Simulation summary

With HSE06, we obtain for Si on Al's site next to a vacancy of N in wurtzite AlN (space group P63mc) (net spin 0 μB at charge -2 and 1 μB at charge -3) (remark: one charge is never the lowest (negative U); one vibration describes it poorly; such values missed their lab check) a Huang–Rhys factor in charge state -2, starting from the geometry of charge state -3 of 23, an effective phonon frequency ħΩ for charge state -2 in the -2/-3 configuration coordinate diagram of 41 meV, a Huang–Rhys factor in charge state -3, starting from the geometry of charge state -2 of 28, an effective phonon frequency ħΩ for charge state -3 in the -2/-3 configuration coordinate diagram of 35 meV and an emission FWHM at 0 K for hole capture in charge state -3 of 0.40 eV.